DFT results

Task: estimate the PBEsol result for CsRb3TeHI [Imm2] (+1.5% shear strain between [100] and [010]) (remark: without LO-TO splitting).
Answer: highest optical phonon frequency at Γ 698 cm-1

Task: estimate the HISS result for Au3Zn [#123] (remark: without LO-TO splitting).
Answer: highest optical phonon frequency at Γ 169 cm-1

Q: What does r2SCAN give for CaPbCdO2ICl [#8] (remark: without LO-TO splitting)?
A: The highest optical phonon frequency at Γ is 496 cm-1.

Task: estimate the PBEsol result for InGaB2N4 [Amm2] (+3.6% uniaxial strain along [010], other dimensions held) (remark: without LO-TO splitting).
Answer: highest optical phonon frequency at Γ 903 cm-1

Task: estimate the SevenNet-l3i5 (machine-learned potential) result for AgCuTl2S4 [#121] (remark: without LO-TO splitting).
Answer: highest optical phonon frequency at Γ 267 cm-1

Q: What does r2SCAN+D3(BJ) give for Cu2MoBr6 [#148] (biaxially strained by -2.4% in the (0001) plane) (remark: without LO-TO splitting)?
A: The highest optical phonon frequency at Γ is 235 cm-1.

Q: What does optPBE-vdW give for titanium ditelluride [#186] (remark: without LO-TO splitting)?
A: The highest optical phonon frequency at Γ is 260 cm-1.

Q: What does r2SCAN give for TaPd2 [Cmcm] (remark: doubtful; without LO-TO splitting)?
A: The highest optical phonon frequency at Γ is 220 cm-1.

Q: What does r2SCAN give for CdZn5S5Se [#156] (remark: without LO-TO splitting)?
A: The highest optical phonon frequency at Γ is 344 cm-1.

Task: estimate the PBEsol result for Ge2SSe [I41/amd] (remark: without LO-TO splitting).
Answer: highest optical phonon frequency at Γ 192 cm-1

Q: What does PBEsol give for MgHg3O4 [#63] (remark: without LO-TO splitting)?
A: The highest optical phonon frequency at Γ is 569 cm-1.

Task: estimate the vdW-DF-cx result for LiBa2AgAs2 [P-6m2] (remark: without LO-TO splitting).
Answer: highest optical phonon frequency at Γ 343 cm-1

Q: What does PET-MAD-S 1.6 (machine-learned potential) give for Mg2AuSn [#123] (remark: without LO-TO splitting)?
A: The highest optical phonon frequency at Γ is 241 cm-1.

Q: What does PET-MAD-S 1.6+D3(BJ) (machine-learned potential) give for Rb2ZrCl6 [R-3] (+3.6% biaxial strain in the (11-20) plane, other dimensions held) (remark: without LO-TO splitting)?
A: The highest optical phonon frequency at Γ is 322 cm-1.

Task: estimate the r2SCAN result for IrIn2 [#225] (remark: without LO-TO splitting).
Answer: highest optical phonon frequency at Γ 149 cm-1

Task: estimate the PET-OMat-S (machine-learned potential) result for ScPtAu [#107] (remark: without LO-TO splitting).
Answer: highest optical phonon frequency at Γ 207 cm-1